{"formula": "diffusion of the N self-interstitial along the Σ7 (21-30) twin boundary in WC-type TaN", "xc": "r2SCAN", "remark": "not checked against measurements", "segregation energy from the same defect in bulk TaN (negative if bound) [eV]": -5.70}